Calculated properties

We ran LDA on r2SCAN+rVV10 geometries on an isolated slab with 8 metal-atom layers built from bulk ferroelectric Pca21 ZrO₂ in the (011) orientation (polar axis c, with 3 HCl taken up on each face per 38 Å² cell) (remark: not checked against measurements; includes the effect of the field from its faces' net charge; the bare film is only metastable; it may have no barrier to the lower form; only metastable) and found that its energy of adsorption on the initially bare film, per HCl (negative when energetically favoured) is -1.734 eV. We ran B3LYP-D4/C-PCM on the first intermediate in the aqueous cleavage of the Sn-O bond of Sn(OH)3-OSn(OH)3 (a cluster model of SnO2) by H3PO4 (2 further explicit waters, etchant at 1 mol/L, a path on which the metal first binds the new group; at this point: with the bond whole and a new group other than water on the metal) and found that its interatomic distance r(Sn-O) for the bond to the departing group is 2.148 Å. When migration of the K interstitial in WN in Pm3̄m is calculated with r2SCAN meta-GGA (remark: not checked against measurements), the 3D migration barrier is 3.44 eV and the transition-state solution energy of K, highest saddle, vs. elemental bulk K is 9.89 eV. We ran HSE06 on r2SCAN geometries on Ti substituting for Ga at the As core of the Lomer edge dislocation in GaAs in F4̄3m (Burgers vector 1/2⟨110⟩, line along ⟨110⟩, glide plane (001), core structure: 5/7 ring, one defect per 16.0 Å of line) (remark: not checked against measurements; includes the potential of a charged line, which depends on the cell; the crystal between the cell's cores is strongly sheared) and found that its Fermi level above the bulk VBM at which the defect at the core changes between charge states 0 and -1 is 0.34 eV. We ran r2SCAN on r2SCAN+rVV10 geometries on the reaction Ge-Se + HCl → Ge-Cl + H-Se of one molecule with one Ge-Se bond in amorphous GeSe2 (at one 2.4 Å bond picked for a low product, with the attacked Ge bonded to 4 Se, and the leaving Se to 2 Ge at an angle of 79° to the bond) (remark: barely checked against measurements; a learned potential made the glass; probably about 0.2 eV too low, to judge by coupled cluster on molecules; the highest of 3 saddles) and found that its ΔE‡ (relative to the separated gas molecule and glass) is 0.69 eV and its activation energy relative to the molecule's lowest-energy state next to the bond is 0.87 eV. We ran RPBE on a Ge dangling bond with mixed back-bonding (two Si, one Ge) near SiO₂-covered relaxed Si₀.₅Ge₀.₅(001) (0.9 Å into the Si0.5Ge0.5 from interface 1, total charge 0, reaction: Ge• + H2S → Ge-SH + H) (remark: one path at one site in one model; the released atom ends up bonded, not free; not checked against measurements) and found that its EFS − EIS is 0.32 eV. When NO occupying one selenium site in suspended monolayer InSe is calculated with HSE06 hybrid DFT (remark: a lower bound, as the guest's own compounds aren't counted; not checked against measurements), the formation energy of the neutral defect under In-rich conditions, with N from N₂ gas and O from O₂ gas is 0.42 eV and the formation energy of the neutral defect under Se-rich conditions, with N from N₂ gas and O from O₂ gas is 1.71 eV. We ran r2SCAN meta-GGA on C(O)-Liᵢ in alpha-quartz SiO₂ (net spin 1 μB at charge +2 and 2 μB at charge +1, in a metastable form at charge +2) (remark: one charge is never the lowest (negative U); it has rearranged away from the named sites; the pair isn't bound at some charges; such values missed their lab check) and found that its relaxation energy in charge state +1, from the equilibrium geometry of charge state +2 is 0.96 eV. We ran PBEsol ΔSCF on r2SCAN+rVV10 geometries on a surface Ga atom (bonded to 3 O, and to Cl of the adsorbate; 0.1 Å above the adsorbate-free surface's top heavy atom; Ga-O 1.77 to 1.91 Å, Ga-adsorbate Cl 2.30 Å; one of 2 alike) beside reacted ZrCl4 (split into Cl3Zr (on Ga and O) and Cl (on Ga)) on bare β-Ga2O3(010) (coverage 0.73 per nm²) (remark: its lab check passed, but had no case like this; the surface is metastable, as it has a lower form; other products may be lower) and found that its Ga 2p3/2 CLS relative to the substrate component is 0.13 eV. When an O atom (bonded to 3 In and 1 Zn; to 3 In without the defect; 2.51 Å from the defect) at an O vacancy holding one H (charge -1; as H on metal; the missing O was bonded to 1 In, 1 Ga and 1 Zn; nearest metals Zn at 1.9 Å, Ga at 1.9 Å, In at 2.2 Å, Ga at 3.2 Å and In at 3.7 Å) in amorphous indium gallium zinc oxide with an atomic ratio of In:Ga:Zn = 3:2:1 is calculated with LAK on r2SCAN geometries (remark: such values missed their lab check; a learned potential made the glass; metals trap two of the electrons, and in HSE06 such forms are almost never as stable as charge +1), the ¹⁷O QCC (C_Q) is 2.81 MHz. We ran r2SCAN+rVV10 on a shorted capacitor of wurtzite Al0.67Sc0.33N (0001) between Ti-ended TiN(111) electrodes (8 cation planes thick, ordered alloy with zigzag chains of the rarer cation, rock-salt TiN strained to fit the film, abrupt single-domain model, polarized from bottom to top, with one added N atom in the layer of cation plane 6 from the bottom, one per 55 Å², neutral cell, planes counted from the interface that the polarization points away from) (remark: not checked against measurements; the electrode is strained by up to 5.6%) and found that its average cation Bader charge in cation layer 1 is 2.15 e, its average cation Bader charge in cation layer 2 is 2.23 e, its average cation Bader charge in cation layer 3 is 2.23 e, its average cation Bader charge in cation layer 4 is 2.23 e, its average cation Bader charge in cation layer 5 is 2.23 e and its average cation Bader charge in cation layer 6 is 2.23 e. When diffusion of the interstitial O along the coincidence interface of IrAl(110) with O-terminated α-quartz SiO2(0001) (matched at 10:6 surface cells, rotated by 0°, SiO2 strained by 1.4% and -0.6%) is calculated with r2SCAN meta-GGA (remark: this method missed its lab check; an idealized interface; metastable, as the host can rebuild around the defect), the Em along [001] is 1.70 eV, the Em along [11̄0] is 1.68 eV, the minimum migration barrier over directions, relative to the bulk value is 1.43 eV and the migration barrier in the easiest direction minus the bulk's, plus the segregation energy is -2.44 eV.